Calculated properties

formula  method  remark  base-10 logarithm of the doping limit per cm³
GaAs–AlAs alloy (25% AlAs) with beryllium and tellurium doping levels of 10^18.6 and 10^17.4 cm⁻³, respectively, grown at 400 °C (anion share 1, hydrogen pressure 10^−1 bar) and post-annealed at 400 °C  Ours   (r2SCAN)  in holes, at the solubility limit  18.55